DFT results

Q: What does rev-vdW-DF2 give for outward F diffusion at the Si/Ti-terminated (131) facet of C54-TiSi<sub>2</sub> (axes a < b < c, the most weakly bound atom of an adsorbed layer of 9.5 F atoms/nm² (7 per cell), with the others left on the surface, from its most stable site 2.15 to 4.3 Å deep to that up to 2.15 Å deep) (remark: not checked against measurements; metastable, as a structure with a displaced host atom lies lower; the saddle leads to a state with a displaced host atom; not the effective barrier, as the route passes a lower minimum that would trap the atom)?
A: The transition-state energy relative to the initial state, excluding zero-point energy is 0.93 eV.